1. HCOO on Me-amd-precovered Ir(111) (2.5 Me-amd/nm²), 1.61 nm² cell, Me-amd: N,N'-dimethylacetamidinate: optB88-vdW//rev-vdW-DF2 (remark: the same calculation in rev-vdW-DF2 missed its lab check on clean surfaces; the clean surface's cell may differ in width) coverage-induced change in adsorption energy from the clean surface (positive if weaker) -0.06 eV
2. HCOOH* on Mo(321) at an acac precoverage of 1.8 nm⁻², 1.67 nm² cell, acac: acetylacetonate: r²SCAN+rVV10//rev-vdW-DF2 (remark: the same calculation in rev-vdW-DF2 missed its lab check on clean surfaces; the layer has a lower arrangement that the search missed; the clean surface's cell may differ in width) coverage-induced change in adsorption energy from the clean surface (positive if weaker) -0.02 eV
3. RuCp2 adsorbed on Ru(10-15) precovered with 8.9 CO per nm², 1.69 nm² cell: r²SCAN+rVV10//rev-vdW-DF2 (remark: the same calculation in rev-vdW-DF2 missed its lab check on clean surfaces; an adsorbate's ring lies on the surface, and has nearly left its metal; an adsorbed state may be short-lived) coverage-induced change in adsorption energy from the clean surface (positive if weaker) 1.45 eV